With r2SCAN with HSE06 band edges, we obtain for a Si interstitial in wollastonite-2M (calcium metasilicate) (in the growth environment that most promotes this defect) an E$_{form}$ (E$_{F}$ at midgap) of 2.57 eV. Calculations on Mg on Li's site in LiBO2 (I-42d) (in the growth that favours it most) with r2SCAN with HSE06 band edges (remark: further charges may be stable) yield an E$_{form}$ (E$_{F}$ at midgap) of 1.19 eV. Calculations on O-site N in Bi$_{2}$Si$_{2}$O$_{7}$ (C2/m, no. 12) (8j site at (0.25, 0.15, 0.25), most favorable growth conditions for the defect) with r2SCAN with HSE06 band edges (remark: further charges may be stable) yield an E$_{form}$ (E$_{F}$ at midgap) of 2.32 eV. Calculations on F on O's site in Ca2Ti3O8 (C2/m) (site 8j at 0.1 0.22 0.89, in the growth that favours it most) with r2SCAN with HSE06 band edges (remark: further charges may be stable) yield an E$_{form}$ (E$_{F}$ at midgap) of -1.29 eV. Calculations on S on O's site in ZnC2O4 (P21/c) (site 4e at 0.2 0.2 0.82, in the growth that favours it most) with r2SCAN with HSE06 band edges (remark: further charges may be stable) yield an E$_{form}$ (E$_{F}$ at midgap) of 1.30 eV. With r2SCAN with HSE06 band edges, we obtain for a missing Zn atom in Zn$_{3}$Ag$_{2}$F$_{8}$ (C2/m, no. 12) (lattice site 2a (0 0 0), growth environment most favourable for its incorporation) (remark: further charges may be stable) an E$_{form}$ (E$_{F}$ at midgap) of -0.55 eV. Calculations on Si in an interstitial position in 2H-tungsten diselenide (in the growth environment that most promotes this defect) with r2SCAN+rVV10 with HSE06 band edges (remark: further charges may be stable) yield an E$_{form}$ (E$_{F}$ at midgap) of 4.38 eV. Calculations on O-site F in layered perovskite lanthanum dititanate (P2$_{1}$, no. 4) (lattice site 2a (0.4 0.76 0.06), growth environment most favourable for its incorporation) with r2SCAN with HSE06 band edges (remark: further charges may be stable) yield an E$_{form}$ (E$_{F}$ at midgap) of -1.40 eV. With r2SCAN with HSE06 band edges, we obtain for Se on S's site in FeSbS (P21/c) (in the growth that favours it most) an E$_{form}$ (E$_{F}$ at midgap) of 0.15 eV. With r2SCAN+rVV10 with HSE06 band edges, we obtain for Si on Ga's site in Ga4Sb3As (I-42m) (in the growth that favours it most) an E$_{form}$ (E$_{F}$ at midgap) of 0.72 eV. With r2SCAN+rVV10 with HSE06 band edges, we obtain for O-site Cl in α-stannous oxide (in the growth environment that most promotes this defect) (remark: further charges may be stable) an E$_{form}$ (E$_{F}$ at midgap) of 2.35 eV. With r2SCAN with HSE06 band edges, we obtain for Zn-site Al in ZnLaPO (P4/nmm, no. 129) (in the growth environment that most promotes this defect) (remark: further charges may be stable) an E$_{form}$ (E$_{F}$ at midgap) of 0.76 eV. With r2SCAN+rVV10 with HSE06 band edges, we obtain for Na-site Mg in Sc$_{2}$NdNa$_{3}$Te$_{6}$ (C2/m, no. 12) (lattice site 2a (0 0 0), growth environment most favourable for its incorporation) an E$_{form}$ (E$_{F}$ at midgap) of -0.11 eV. Calculations on a missing Mg atom in MgCu$_{2}$GeTe$_{4}$ (I-42m, no. 121) (in the growth environment that most promotes this defect) with r2SCAN+rVV10 with HSE06 band edges (remark: further charges may be stable) yield an E$_{form}$ (E$_{F}$ at midgap) of 0.68 eV. Calculations on F on O's site in Sn3GeO8 (Immm) (site 8m at 0.27 0 0.19, in the growth that favours it most) with r2SCAN with HSE06 band edges yield an E$_{form}$ (E$_{F}$ at midgap) of -1.03 eV. Calculations on Si-site Cr in barium tetragermanate-type BaSi$_{4}$O$_{9}$ (P321, no. 150) (6g site at (0.15, 0.66, 0.41), under growth conditions most favorable to the defect) with r2SCAN with HSE06 band edges yield an E$_{form}$ (E$_{F}$ at midgap) of 0.84 eV. Calculations on Sr-site Y in AgLaSrSe$_{2}$S (Cmcm, no. 63) (in the growth environment that most promotes this defect) with r2SCAN+rVV10 with HSE06 band edges yield an E$_{form}$ (E$_{F}$ at midgap) of 1.21 eV. With r2SCAN with HSE06 band edges, we obtain for H in an interstitial position in Sr$_{2}$Sc$_{2}$B$_{4}$O$_{11}$ (P-1, no. 2) (in the growth environment that most promotes this defect) an E$_{form}$ (E$_{F}$ at midgap) of 1.12 eV. With r2SCAN+rVV10 with HSE06 band edges, we obtain for Ni on Bi's site in BiIn3S4 (Cc) (in the growth that favours it most) an E$_{form}$ (E$_{F}$ at midgap) of 0.63 eV. Calculations on a missing N atom in C$_{10}$H$_{12}$CdN$_{4}$O$_{4}$ (P-1, no. 2) (2i site, fractional coordinates 0.23, 0.12, 0.24, in equilibrium with the competing phases the host would decompose into) with r2SCAN+rVV10 with HSE06 band edges yield an E$_{form}$ (E$_{F}$ at midgap) of 2.37 eV. Calculations on S on N's site in MgCN2 (R-3m) (in the growth that favours it most) with r2SCAN with HSE06 band edges yield an E$_{form}$ (E$_{F}$ at midgap) of 4.51 eV. With r2SCAN with HSE06 band edges, we obtain for Sb-site Ge in half-Heusler PdYSb (F-43m, no. 216) (in the growth environment that most promotes this defect) an E$_{form}$ (E$_{F}$ at midgap) of 0.20 eV. Calculations on a missing F atom in NbLa$_{3}$O$_{4}$Se$_{2}$F$_{2}$ (Pnma, no. 62) (4c site (0.06, 0.25, 0.83), most favorable growth conditions for this defect) with r2SCAN with HSE06 band edges (remark: further charges may be stable; By its imaginary polar vibration the perfect crystal would distort at 0 K, and these numbers are for the undistorted form) yield an E$_{form}$ (E$_{F}$ at midgap) of 0.45 eV. With r2SCAN with HSE06 band edges, we obtain for H in an interstitial position in Mo$_{2}$YSbO$_{9}$ (C2/c, no. 15) (in the growth environment that most promotes this defect) an E$_{form}$ (E$_{F}$ at midgap) of 0.78 eV. With r2SCAN with HSE06 band edges, we obtain for O-site C in yttrium molybdate (P-42$_{1}$m, no. 113) (at (0.37, 0.87, 0.69), Wyckoff 4e, for the growth condition that minimizes the defect's E$_{f}$) (remark: further charges may be stable) an E$_{form}$ (E$_{F}$ at midgap) of 4.57 eV. Calculations on a Tm interstitial in pyrochlore thulium titanate (in the growth environment that most promotes this defect) with r2SCAN with HSE06 band edges (remark: further charges may be stable) yield an E$_{form}$ (E$_{F}$ at midgap) of 1.69 eV. Calculations on interstitial H in TaTe4I (P-1) (in the growth that favours it most) with r2SCAN+rVV10 with HSE06 band edges (remark: further charges may be stable) yield an E$_{form}$ (E$_{F}$ at midgap) of 1.13 eV. Calculations on Ca vacancy in CaAl4S7 (Pmn21) (in the growth that favours it most) with r2SCAN with HSE06 band edges (remark: further charges may be stable) yield an E$_{form}$ (E$_{F}$ at midgap) of 0.07 eV. With r2SCAN with HSE06 band edges, we obtain for Mg on Li's site in Li8PbO6 (R-3) (site 6c at 0 0 0.35, in the growth that favours it most) (remark: further charges may be stable) an E$_{form}$ (E$_{F}$ at midgap) of 0.17 eV. With r2SCAN with HSE06 band edges, we obtain for a Bi-on-Al antisite in Al$_{5}$Bi$_{3}$O$_{12}$ (Ia-3d, no. 230) (lattice site 16a (0 0 0), growth environment most favourable for its incorporation) (remark: further charges may be stable) an E$_{form}$ (E$_{F}$ at midgap) of 1.71 eV. With r2SCAN+rVV10 with HSE06 band edges, we obtain for Mg-site Co in BiMgBaF (P4/nmm, no. 129) (in the growth environment that most promotes this defect) an E$_{form}$ (E$_{F}$ at midgap) of 1.28 eV. Calculations on Cu vacancy in Cu2CdSiTeSe3 (Cm) (in the growth that favours it most) with r2SCAN with HSE06 band edges yield an E$_{form}$ (E$_{F}$ at midgap) of 0.11 eV.